Calculated properties

At the r2SCAN level, a Ga(As) center in Y₄AsTe₃ [#65] (1/4 substitution) shows a lattice constant a of 8.717 Å, a b lattice parameter of 12.22 Å, a lattice parameter c of 4.271 Å, a mean distance between the dopant and its 6 nearest neighbours of 2.860 Å and a volumetric strain based on volume per atom of 0.459 %.
According to optB86b-vdW, a neutral Sn vacancy (site 3 of 3) in Sn3GeO5 [P21] (36-atom cell, from the pure elements) (remark: doubtful: it includes the strain energy of another functional's geometry) has a formation energy of 2.85 eV.
According to r2SCAN, a Ti(Sc) center (6-fold site) in intermetallic Sc₂Ir [#227] (1/16 substitution) has a ΔE_sub of -0.25 eV.
At the r2SCAN level, the (001) surface of intermetallic Ti₂TaW₂Mo₄ [#12] (thickness t = 6.7 Å) shows a WF of 4.62 eV.
According to r2SCAN, a Vac(Hf) (q = 0) center (site 1 of 4) in Hf₃CN₂ [#2] (24-atom supercell) has an average outward relaxation of the first-neighbor shell around the defect of 0.103 Å and a displacement d_max of the most displaced host atom of 0.127 Å.
At the PET-MAD-S 1.6 (machine-learned potential) level, Ti₄BiSb₃ (titanium bismuth antimonide) [#146] shows a mean atomic volume of 20.3 Å^3/atom.
According to PBEsol, GeSi₆C [#38] has a DOS within ~0.4 eV of EF of 0.145 states/eV per atom.
According to SOGGA, a Vac(P) (q = 0) center in ThP₂S₆ [#84] (36-atom supercell) has a net spin magnetization integrated over the cell of 1 μ_B and a highest spin magnetic moment among all atomic sites of 0.246 μ_B.
According to r2SCAN+D3(BJ), Sc₃In₂Al₃N₈ (scandium indium aluminum nitride) [#160] has a computed width of the largest electronic gap close to EF of 1.211 eV and a computed energy separation between the highest filled and lowest empty states of 1.211 eV.
At the BEEF-vdW level, the (11-20) surface of AlB3N4 [R3m] (4.0 Å film) (remark: doubtful: it includes the strain energy of another functional's geometry) shows a surface formation energy of 1.83 J/m².
At the BEEF-vdW level, the (001) surface of intermetallic Mn₆Co₅Ni [#71] (thickness t = 12.0 Å) shows a WF of 4.75 eV.
At the r2SCAN level, a Liᵢ (q = 0) center in SnGe (tin germanide) [#8] (36-atom simulation cell, Sn-rich chemical potentials) shows a formation energy of -0.29 eV.